Computed values

Task: estimate the r2SCAN with spin–orbit coupling result for Na7O2I3 (space group Cmmm).
Answer: valence spin splitting 0.00 meV, valence spin splitting coefficient α 0.00 eV Å, conduction spin splitting 0.00 meV and conduction spin splitting coefficient α 0.00 eV Å

Q: What does r2SCAN with spin–orbit coupling give for Sb2TeSe2 (space group No. 166)?
A: The valence spin splitting is 0.00 meV, the valence spin splitting coefficient α is 0.00 eV Å, the conduction spin splitting is 0.00 meV and the conduction spin splitting coefficient α is 0.00 eV Å.

Q: What does r2SCAN with spin–orbit coupling give for RbReCl4 (space group Cmcm)?
A: The valence spin splitting is 0.00 meV, the valence spin splitting coefficient α is 0.00 eV Å, the conduction spin splitting is 0.00 meV and the conduction spin splitting coefficient α is 0.00 eV Å.

Q: What does r2SCAN with spin–orbit coupling give for H2Si2O3 (space group R-3)?
A: The valence spin splitting is 0.00 meV, the valence spin splitting coefficient α is 0.00 eV Å, the conduction spin splitting is 0.00 meV and the conduction spin splitting coefficient α is 0.00 eV Å.

Q: What does r2SCAN with spin–orbit coupling give for BiSbF8 (space group No. 11)?
A: The valence spin splitting is 0.00 meV, the valence spin splitting coefficient α is 0.00 eV Å, the conduction spin splitting is 0.00 meV and the conduction spin splitting coefficient α is 0.00 eV Å.

Task: estimate the r2SCAN with spin–orbit coupling result for AgRb2Cl7 (space group No. 12).
Answer: valence spin splitting 0.00 meV, valence spin splitting coefficient α 0.00 eV Å, conduction spin splitting 0.00 meV and conduction spin splitting coefficient α 0.00 eV Å

Q: What does r2SCAN with spin–orbit coupling give for K2CeBr4F2 (space group C2/m)?
A: The valence spin splitting is 0.00 meV, the valence spin splitting coefficient α is 0.00 eV Å, the conduction spin splitting is 0.00 meV and the conduction spin splitting coefficient α is 0.00 eV Å.

Task: estimate the r2SCAN with spin–orbit coupling result for AcRhB2O6 (space group No. 148).
Answer: valence spin splitting 0.00 meV, valence spin splitting coefficient α 0.00 eV Å, conduction spin splitting 0.00 meV and conduction spin splitting coefficient α 0.00 eV Å

Task: estimate the r2SCAN with spin–orbit coupling result for TlLiKCl3 (space group No. 11).
Answer: valence spin splitting 0.00 meV, valence spin splitting coefficient α 0.00 eV Å, conduction spin splitting 0.00 meV and conduction spin splitting coefficient α 0.00 eV Å

Task: estimate the r2SCAN with spin–orbit coupling result for ZnAgAsO4 (space group No. 82).
Answer: valence spin splitting 38 meV and conduction spin splitting 0.00 meV

Q: What does r2SCAN with spin–orbit coupling give for BaLu2Se4 (space group Pnma)?
A: The valence spin splitting is 0.00 meV, the valence spin splitting coefficient α is 0.00 eV Å, the conduction spin splitting is 0.00 meV and the conduction spin splitting coefficient α is 0.00 eV Å.

Q: What does r2SCAN with spin–orbit coupling give for C2H5Cl3O (space group No. 29)?
A: The valence spin splitting is 4 meV and the conduction spin splitting is 0.00 meV.

Task: estimate the r2SCAN with spin–orbit coupling result for BaMgNiH4 (space group P213).
Answer: valence spin splitting 13 meV, conduction spin splitting 9 meV and conduction spin splitting coefficient α 0.17 eV Å

Q: What does r2SCAN with spin–orbit coupling give for Be2TlRbF8 (space group No. 12)?
A: The valence spin splitting is 0.00 meV, the valence spin splitting coefficient α is 0.00 eV Å, the conduction spin splitting is 0.00 meV and the conduction spin splitting coefficient α is 0.00 eV Å.

Task: estimate the r2SCAN with spin–orbit coupling result for BiSc(PO4)2 (space group P-3m1).
Answer: valence spin splitting 0.00 meV, valence spin splitting coefficient α 0.00 eV Å, conduction spin splitting 0.00 meV and conduction spin splitting coefficient α 0.00 eV Å

Task: estimate the r2SCAN with spin–orbit coupling result for C16H12FNO3 (space group P-1).
Answer: valence spin splitting 0.00 meV, valence spin splitting coefficient α 0.00 eV Å, conduction spin splitting 0.00 meV and conduction spin splitting coefficient α 0.00 eV Å

Q: What does r2SCAN with spin–orbit coupling give for TiZrPb2O6 (space group No. 6)?
A: The valence spin splitting is 13 meV, the valence spin splitting coefficient α is 0.41 eV Å, the conduction spin splitting is 11 meV and the conduction spin splitting coefficient α is 0.35 eV Å.

Task: estimate the r2SCAN with spin–orbit coupling result for V2SnSrO8 (space group No. 164).
Answer: valence spin splitting 0.00 meV, valence spin splitting coefficient α 0.00 eV Å, conduction spin splitting 0.00 meV and conduction spin splitting coefficient α 0.00 eV Å

Q: What does r2SCAN with spin–orbit coupling give for RhGeSbO6 (space group P-31c)?
A: The valence spin splitting is 0.00 meV, the valence spin splitting coefficient α is 0.00 eV Å, the conduction spin splitting is 0.00 meV and the conduction spin splitting coefficient α is 0.00 eV Å.

Task: estimate the r2SCAN with spin–orbit coupling result for CsCF5 (space group No. 38).
Answer: valence spin splitting 94 meV and conduction spin splitting 0.00 meV

Q: What does r2SCAN with spin–orbit coupling give for NbSe2I2 (space group No. 12)?
A: The valence spin splitting is 0.00 meV, the valence spin splitting coefficient α is 0.00 eV Å, the conduction spin splitting is 0.00 meV and the conduction spin splitting coefficient α is 0.00 eV Å.

Task: estimate the r2SCAN with spin–orbit coupling result for FrNa2NbS4 (space group I-42m).
Answer: valence spin splitting 3 meV, valence spin splitting coefficient α 0.08 eV Å and conduction spin splitting 0.00 meV

Q: What does r2SCAN with spin–orbit coupling give for KAsSe2 (space group No. 9)?
A: The valence spin splitting is 67 meV and the conduction spin splitting is 6 meV.

Task: estimate the r2SCAN with spin–orbit coupling result for Bi2Co2TiHf (space group No. 6).
Answer: valence spin splitting 0.00 meV, conduction spin splitting 5 meV and conduction spin splitting coefficient α 0.12 eV Å

Task: estimate the r2SCAN with spin–orbit coupling result for Rb3AgO3 (space group P-1).
Answer: valence spin splitting 0.00 meV, valence spin splitting coefficient α 0.00 eV Å, conduction spin splitting 0.00 meV and conduction spin splitting coefficient α 0.00 eV Å

Task: estimate the r2SCAN with spin–orbit coupling result for C11H16Cl2N2OPdS (space group P-1).
Answer: valence spin splitting 0.00 meV, valence spin splitting coefficient α 0.00 eV Å, conduction spin splitting 0.00 meV and conduction spin splitting coefficient α 0.00 eV Å

Q: What does r2SCAN with spin–orbit coupling give for V4ThO12 (space group No. 142)?
A: The valence spin splitting is 0.00 meV, the valence spin splitting coefficient α is 0.00 eV Å, the conduction spin splitting is 0.00 meV and the conduction spin splitting coefficient α is 0.00 eV Å.

Q: What does r2SCAN with spin–orbit coupling give for C6H3N3O9 (space group P21)?
A: The valence spin splitting is 0.00 meV and the conduction spin splitting is 0.00 meV.

Task: estimate the r2SCAN with spin–orbit coupling result for Zn4O3S (space group I-42m).
Answer: valence spin splitting 0.00 meV and conduction spin splitting 0.00 meV

Q: What does r2SCAN with spin–orbit coupling give for MoWTeSe3 (space group No. 156)?
A: The valence spin splitting is 61 meV, the valence spin splitting coefficient α is 0.80 eV Å and the conduction spin splitting is 20 meV.

Task: estimate the r2SCAN with spin–orbit coupling result for La2CaF8 (space group No. 12).
Answer: valence spin splitting 0.00 meV, valence spin splitting coefficient α 0.00 eV Å, conduction spin splitting 0.00 meV and conduction spin splitting coefficient α 0.00 eV Å

Task: estimate the r2SCAN with spin–orbit coupling result for CdCe2N2Te2 (space group No. 137).
Answer: valence spin splitting 0.00 meV, valence spin splitting coefficient α 0.00 eV Å, conduction spin splitting 0.00 meV and conduction spin splitting coefficient α 0.00 eV Å